DFT results

AgPN2 (I-42d), at 8 GPa
functional: HSE06
calculated band gap: 3.57 eV

AuCu2Sn (P3m1)
functional: HSEsol+SOC
calculated band gap: 0.00 eV